Simulation summary

PdNiSi2 (space group Pmm2), (110) surface, 6.8 Å film
functional: r2SCAN
work function: 4.82 eV

rhenium ditelluride (ReTe2) (space group #205), (110)-oriented surface, 9.2 Å thick film
functional: PBEsol
work function: 4.57 eV

niobium(IV) sulfide (NbS2), neutral missing S atom in a sheet, periodic cell with 36 atoms
functional: r2SCAN+SOC
work function: 5.94 eV

L12 FeNi3(111) surface, 4.1 Å thick film
functional: PBE
work function: 4.96 eV

silver selenide (AgSe) (space group #216), (110)-oriented surface, 19.0 Å thick film
functional: PW91
work function: 5.83 eV

ε-Ag3Sn (space group Pmmn), (100) surface, 7.2 Å film
functional: PBEsol
work function: 4.53 eV

GeMoSi3W(010) surface (space group #38), 6.8 Å thick film
functional: PBE
work function: 4.36 eV

STe3TiW, freestanding sheet
functional: PBEsol
remark: doubtful
work function: 4.93 eV

SrCu2O3 (space group Pmmn), (100) surface, 6.0 Å film
functional: PBE
work function: 4.03 eV

indium zinc sulfide (ZnIn2S4) (space group #186), freestanding sheet, thickness 1 layer
functional: r2SCAN+D3(BJ)-ATM
remark: doubtful
work function: 6.64 eV

manganese ditelluride (MnTe2) (space group #205), (001)-oriented surface, 6.4 Å thick film
functional: PBE
work function: 4.68 eV

sudburyite (palladium monoantimonide) (space group #194), (11-20)-oriented surface, 12.3 Å thick film
functional: PBE
work function: 4.60 eV

intermetallic TaVRu2(110) surface (space group #123), 8.3 Å thick film
functional: r2SCAN
work function: 4.76 eV

intermetallic TaMo2(100) surface (space group #69), 9.5 Å thick film
functional: optB86b-vdW
work function: 4.18 eV

platinum nickel germanide (PtNiGe2) (space group #14), (010)-oriented surface, 5.9 Å thick film
functional: PBE
work function: 4.73 eV

SnGe (space group P-3m1), (10-10) surface, 11.1 Å film, hydrogen-capped
functional: revPBE+D3(BJ)
work function: 4.19 eV